Calculated properties

compound  case  method  remark  mean length of the stretching bonds [Å]
SiO$_{2}$ (amorphous, surface OH: 4.1 nm⁻²)  band of the O-H stretch of OH bonded to Si (2 modes per cell) at the reacting site after the step O-H* + O-MoOCl3* → (O)2MoOCl2* + HCl (earlier: MoOCl4 binds at O-H and loses Cl as HCl), cell area 1.5 nm²  rev-vdW-DF2  one small patch, and a learned potential made the glass; the product may have lower forms  0.970